Calculated properties

Formula & Case & Theory & Result \\
\hline
gaseous GaEtCl2 & name: dichloro(ethyl)gallium & ωB97M-V//ωB97X-D3(BJ) & energy change on structural relaxation of the cation after vertical ionization -0.86 eV \\
gaseous Ti(SiCl3)Cl3 & name: trichloro(trichlorosilyl)titanium & ωB97M-V//ωB97X-D3(BJ) & E(cation, rearranged minimum) − E(cation, neutral geometry) -2.53 eV; E(anion//anion) − E(anion//neutral) -0.65 eV \\